With r2SCAN+rVV10, we obtain for a (100) slab of Ca1 Ge2 Rh2 (space group I4/mmm) (6.2 Å film) a density of states within about 0.2 eV of the Fermi energy of 0.554 states/eV per atom.
With EAM (force field), we obtain for a (100) slab of Au2 Pd1 Ti1 (space group Pmmn) (4.7 Å film) an E_surf of 1.11 J/m2.
Calculations on a (100) slab of C1 Si7 (space group I-42m) (10.3 Å film) with MACE-MPA-0 (machine-learned potential) yield an E_surf of 1.36 J/m2.
Calculations on a (001) slab of Po1 Se3 (space group Im-3m) (8.8 Å film) with DFT-HSE06 yield a density of states within about 0.2 eV of the Fermi energy of 0.528 states/eV per atom.
Calculations on Hg2 O4 Te1 (space group P2/c) with rev-vdW-DF2 yield an electron band mass of 0.20 m_0.
With DFT-r2SCAN, we obtain for Cl1 Cs1 K2 O1 (space group P4/mbm) (remark: doubtful) an orientationally averaged effective hole mass (harmonic average) of 0.967 m_0.
Calculations on a (010) slab of cadmium telluride (space group Pbca) (9.2 Å film) with DFT-PBEsol yield an ionization potential (IP) of 5.43 eV. As measured, CdTe (F-43m) has an ionisation energy of 5.9 eV (photoemission threshold).
Calculations on Va_O× in In1 N1 O1 Zn1 (space group Pmc21) (32-atom cell, from the pure elements) with DFT-r2SCAN yield an energy of formation of 3.86 eV.
With DFT-HSE06, we obtain for Ta_Hf in Hf1 O4 Zn2 (space group Pbam) (1 in 4) a calculated widest DOS gap near the Fermi level EF of 3.154 eV, a calculated highest occupied to lowest unoccupied eigenvalue gap of 0.803 eV, a net spin magnetization integrated over the cell of 1 Bohr magnetons and a maximum local spin moment of 0.726 Bohr magnetons.
Calculations on the (100) surface of HgZn2S2Te (space group Imm2) (6.0 Å film) with HISS+SOC (remark: doubtful: this k-mesh is coarse for a metal) yield an electron affinity χ of 3.48 eV.
Calculations on a (10-10) slab of Al1 Ga2 Y6 (space group P-62m) (20.2 Å film) with r2SCAN+SOC yield a work function Φ of 2.80 eV.
Calculations on a (001) slab of rocksalt chromium nitride (6.1 Å film) with DFT-r2SCAN (remark: not the ground state; doubtful) yield an E_surf of 1.62 J/m2.